4H-SiC(11-20)/SiO₂ interface structure, Si atom (bonded to 2 O at 1.74 to 1.96 Å, 2 C at 1.93 to 1.99 Å and 1 Si at 2.38 Å; 1.7 Å from the defect's centre; 0.5 Å into the 4H-SiC from the interface) at a C vacancy (charge 0; 0.8 Å into the 4H-SiC from the interface) in a stack by HSE06 (remark: one small model of the interface; atoms move off their sites) -> ground-state intrinsic atomic orbital (IAO) charge on the silicon atom 1.02 e
monoclinic zirconium dioxide [P2₁/c, No. 14], pair made of N at the O position and Si at the Zr position, charge 0, spin 1/2, on the O site with 4 Zr at a mean 2.21 Å, about C1 symmetry, nucleus: O with 3 Zr at 2.05 to 2.15 Å, 3.24 Å from the atom with the most spin by r²SCAN on HSE06 geometries (remark: this charge is never the stable one) -> eQV_zz/h at the ¹⁷O nucleus -0.57 MHz, Voronoi spin population of the atom 0.012 electrons
hexagonal lanthana, Sb at the La position, μ_tot(q = -1) = 1 μB, μ_tot(q = -2) = 0 μB, q = -2 in a metastable atomic configuration by DD-r²SCAN (remark: one charge is never the lowest (negative U); such values missed their lab check) -> vertical emission energy for radiative electron capture at charge state -1 0.42 eV, vertical photoionisation energy for electron release from charge state -2 2.97 eV
amorphous oxide of Ga and Zn in the atomic ratio 5:1, Ga atom (bonded to 5 O; 2.80 Å from the defect) at an O vacancy holding two H (charge +2; as one H on metal and a hydroxyl; the missing O was bonded to 2 Ga and 1 Zn; nearest metals Ga at 1.8 Å, Ga at 2.1 Å, Zn at 2.5 Å, Ga at 2.9 Å and Ga at 3.1 Å) by r2SCAN (remark: not checked against measurements; a learned potential made the glass; without the cell's charged background, about 0.2 eV higher per unit of positive charge; with the core hole its sign may differ) -> initial-state gallium 1s core-electron binding energy minus its mean value in the film without defects 0.27 eV, Ga 1s binding energy shift without final-state effects, relative to the same atom in the absence of the defect 0.14 eV
AsH3 adsorbed on Ge(100)-(2×1), with one OH and one H on each dimer, and every OH on the same side of the row, coverage 0.78 per nm², intact by r²SCAN+rVV10 -> energy cost of deforming the surface to its adsorbed geometry 0.03 eV, adsorbate preparation energy 0.00 eV, adsorbate-surface interaction energy E_int at the adsorbed geometry -0.34 eV, non-local van der Waals contribution to the adsorption energy -0.17 eV, change in vibrational zero-point energy (ZPE) due to adsorption 0.04 eV, highest harmonic ν̃ of the adsorbate 2234 1/cm
Cl on a Si site at the Si-terminated CoSi₂(111)/N-terminated wurtzite AlN(000-1) coincidence interface, substituting on the most compressed Si site, one solute atom per 1.10 nm², matched at 9:13 surface cells, rotated by 13.9°, AlN strained by 0.7% and 0.7% by r2SCAN (remark: not checked against measurements; an idealized interface, with no sites tried inside the AlN; may not be fully relaxed) -> segregation energy relative to a substitutional site in bulk CoSi₂ (negative = favorable segregation) -0.08 eV
atomic N adlayer on the Al/Ir-terminated IrAl(110) surface, N coverage of 5.9 atoms/nm² by r²SCAN+rVV10 on rescaled rev-vdW-DF2 geometries (remark: the same calculation in rev-vdW-DF2 missed its lab check on pure metals; the layer reconstructs the surface, and other reconstructions may be lower; metastable, as a structure with two adatoms bonded lies lower) -> layer adsorption energy per N atom, referenced to NH₃(g) minus 3/2 H₂(g), exothermic negative 1.31 eV
parallel bilayer of GaSe-type AlS in AbbA BccB stacking, sites labeled bottom to top, uppercase for anions and lowercase for cations by HSE06-D3(BJ) on r²SCAN+rVV10 geometries (remark: not checked against measurements) -> electrostatic potential jump from the vacuum below to the vacuum above 11.4 mV
Mo(C₆H₆)₂ on θ-TaN(0001), clean Ta-terminated slab, adsorbed as the whole molecule, 1.12 per square nanometre by r²SCAN+rVV10 (remark: partly dissociated, with a bond stretched by over 18%; the surface is metastable, as it has a lower form) -> largest Mo-C bond length change, adsorbed minus free molecule 2.413 Å, largest-magnitude change in C-C bond length on adsorption (signed) 0.102 Å, largest C-H bond length change, adsorbed minus free molecule 0.065 Å
surface reaction MoO₂Cl₂* + SiI₃* → MoO₂Cl* + SiClI₃* on an Mo/Si-terminated (110) slab of tetragonal MoSi₂ by harmonic transition-state theory on optB88-vdW//rev-vdW-DF2 (remark: the same calculation in rev-vdW-DF2 missed its lab check on barriers) -> log10 of the forward rate constant in s⁻¹ at 200 °C, per site at unit coverages 1.7, log10 of the forward rate constant in s⁻¹ at 300 °C, per site at unit coverages 3.6, log10 of the forward rate constant in s⁻¹ at 400 °C, per site at unit coverages 5.0, log10 of the site-normalized backward rate constant in s⁻¹ at unit coverages, 300 °C 7.9
anatase titania [I4₁/amd, No. 141], Mn at the Ti position, charge +1, spin 2, about Cs symmetry, nucleus: O with 1 Mn at 1.84 Å and 2 Ti at 1.95 to 1.99 Å, 1.84 Å from the atom with the most spin by r²SCAN on HSE06 geometries (remark: a lower, rearranged state exists; a state with opposed spins is lower; the ground state is unsure; in a test radical the isotropic part was over 25% off the all-electron value) -> ¹⁷O isotropic hyperfine coupling constant -0.24 MHz, ¹⁷O anisotropic HFCC A_aniso (A∥ = A_iso + 2A_aniso) 2.44 MHz
silicon [Fd-3m, No. 227], Pd_Si at a 60-degree perfect dislocation, Burgers vector 1/2⟨110⟩, line along ⟨110⟩, glide plane (111), core structure: glide set, with a 5/7 ring and its core atoms paired along the line, one defect per 15.4 Å of line by r2SCAN (remark: this method missed its lab check) -> segregation energy to the dislocation with EF at VBM + 0.21 eV, sign chosen so that positive means attraction 1.90 eV, segregation energy to the dislocation with EF at VBM + 0.34 eV, sign chosen so that positive means attraction 1.93 eV
near-interface interstitial O atom in the Al₂O₃-on-Al₀.₂₅Ga₀.₇₅N(0001) stack, 0.9 Å into the amorphous Al2O3 from interface 1, the Ga face, (0001), of Al0.25Ga0.75N against Al2O3, bonded to 3 Al at charge +1, bonded to 3 Al at charge -2 by HISS (remark: one site in one model; the defect moves or rebonds away from this site; its depth differs with its charge; the same calculation in HSE06 missed its lab check) -> effective U for charge state 0 2.00 eV
monoclinic hafnia [P2₁/c, No. 14], pair made of N at the O position and Ta at the Hf position, charge +1, spin 1/2, on the O site with 3 Hf at a mean 2.08 Å, about C1 symmetry, nucleus: O with 1 Ta at 2.17 Å and 3 Hf at 2.18 to 2.29 Å, 2.85 Å from the atom with the most spin by DD-PBE0 on HSE06 geometries (remark: this charge is never the stable one) -> ¹⁷O isotropic hyperfine coupling constant -7.58 MHz, ¹⁷O anisotropic HFCC A_aniso (A∥ = A_iso + 2A_aniso) -3.76 MHz, eQV_zz/h at the ¹⁷O nucleus -1.69 MHz, Voronoi spin population of the atom 0.022 electrons
wurtzite gallium(III) nitride [P6₃mc, No. 186], pair made of Sc at the Ga position and a Li interstitial, charge +1, atom: Sc with 4 N at 2.05 to 2.08 Å, part of the defect by PBEsol ΔSCF on r²SCAN geometries (remark: such values missed their lab check, which had only other elements) -> Sc 2p binding energy minus that of scandium substituting for gallium in charge state 0 0.43 eV
reactant complex of the gas-phase silylation Ru(CH2CHCH2)2(cod) + Si2H6 → Ru(CH2CHCH2)(SiH3)(cod) + SiH3CH2CHCH2, singlet; cod: 1,5-cyclooctadiene by ωB97X-D3(BJ) -> relative entropy at 298 K and 1 bar (vs. separated reactants) -164.1 J/(mol K), ruthenium–silicon interatomic distance for the additional bond joining the reactants 2.42 Å, Mayer bond order of the additional Ru–Si bond between the two reactants 0.76, overall charge on the first reactant's atoms by Hirshfeld (stockholder) partitioning 0.31 e